Simulation summary

[MACE-MPA-0 (machine-learned potential)] CuPd2V (F222): V/N = 14.0 Å^3/atom
[PBEsol0] H6OsTh (R-3m): K0 = 117 GPa
[HSE06+D3(BJ)] S3Se3Sn2Ti (R3): ΔEf = -0.76 eV per atom
[HSE06] alpha-BaO8P2Zr (C2/m): V/N = 15.2 Å^3/atom
[LDA (VWN)] S2V (R-3m): net magnetic moment μ = 0.00 Bohr magnetons per atom
[PBEsol+DMFT] NbSi4V2W (Pmm2): maximum long-time d-shell magnetic moment in the paramagnetic phase = 0.290 Bohr magnetons, instantaneous d-shell moment (maximum over sites) = 1.907 Bohr magnetons, quasiparticle mass enhancement = 1.207
[MACE-MPA-0 (machine-learned potential)] Ba2HfO10Si2Zr (P-1): V/N = 14.8 Å^3/atom
[PBEsol] KSe8 (I4/mmm): V/N = 33.0 Å^3/atom
[PBEsol] CsLiTe2Zn (I-4m2): harmonic average of the effective mass of holes over crystal directions = 0.417 m_e, arithmetic mean of the Voigt and Reuss shear moduli = 14.85 GPa, Young's modulus E in the Hill approximation = 36.61 GPa, elastic modulus C11 = 51.35 GPa, elastic modulus C12 = 8.49 GPa
[DD-r2SCANH] SiAsS (P-1), -1.2% uniaxial strain along [100]: calculated minimum direct band gap = 2.948 eV
[r2SCAN] CoO3V (Cmcm): net magnetic moment μ = 0.80 Bohr magnetons per atom
[HSE06] Ba2FeHfO6 (Fm-3m): V/N = 13.3 Å^3/atom